First-principles data

| Compound | Case | Method | Remark | Energy of the heaped or upright form less the flat-lying form [eV] |
|---|---|---|---|---|
| a 5-atom Bi cluster on bare α-Al2O3(0001) | unreacted with the surface | rev-vdW-DF2 | the same calculation in r2SCAN+rVV10 missed its lab check; the flat form isn't level | -0.04 |
| 2-atom Mo cluster supported on α-cristobalite SiO₂(101) with a single-silanol density of 4.9 nm⁻² | unreacted with the surface | rev-vdW-DF2 | the same calculation in r2SCAN+rVV10 missed its lab check; may include a change of the surface itself; rests on an intact structure that is metastable against reacting with the surface | -0.17 |
| 4-atom Al cluster on CH₃-terminated Si(111), with one CH₃ per top-layer Si atom | unreacted with the surface | r2SCAN+rVV10 | this method missed its lab check | 0.07 |
| Sn 4-atom cluster supported on TiN(111) with a complete NH layer occupying the next layer of N sites | unreacted with the surface | RPBE | the same calculation in r2SCAN+rVV10 missed its lab check; a lower flat form between the capping groups may have been missed; an idealized termination | 0.28 |
| a 6-atom Ag cluster on bare GaAs(110) | unreacted with the surface | HSE06+D3(BJ)//r2SCAN+rVV10 | the same calculation in r2SCAN+rVV10 missed its lab check; a larger cell may hold a lower, longer shape; the flat form isn't level | 0.66 |
| Sn_5 cluster on monolayer MoS₂ | unreacted with the surface | rev-vdW-DF2 | the same calculation in r2SCAN+rVV10 missed its lab check | -0.55 |
| Ag_2 cluster on monolayer WSe₂ | unreacted with the surface | HSE06+D3(BJ)//r2SCAN+rVV10 | the same calculation in r2SCAN+rVV10 missed its lab check | 0.09 |
| Bi5 cluster adsorbed on the bare (100) surface of distorted cubic TaN | unreacted with the surface | PBEsol | the same calculation in r2SCAN+rVV10 missed its lab check; a larger cell may hold a lower, longer shape; a soft, vacancy-free slab, unlike the real crystal | 0.63 |
| a 3-atom Cu cluster on β-Si3N4(0001) with 6.0 Si-H and 6.0 NH per nm² | unreacted with the surface | r2SCAN+rVV10 | this method missed its lab check; rests on an intact structure that is metastable against reacting with the surface; the flat form may be barely stable, or a saddle | -0.23 |
| cluster of 4 Mo atoms on a single layer of 1T-HfS₂ | unreacted with the surface | HSE06+D3(BJ)//r2SCAN+rVV10 | the same calculation in r2SCAN+rVV10 missed its lab check; rests on an intact structure that is metastable against reacting with the surface; the program warned about an electronic state; the flat form isn't level | -0.43 |
| Pd 3-mer on monolayer hexagonal BN | unreacted with the surface | rev-vdW-DF2 | the same calculation in r2SCAN+rVV10 missed its lab check | -0.36 |
| adsorbed Al cluster of size n = 4 on Cu(111) | unreacted with the surface | PBEsol | the same calculation in r2SCAN+rVV10 missed its lab check; a larger cell may hold a lower, longer shape | 0.72 |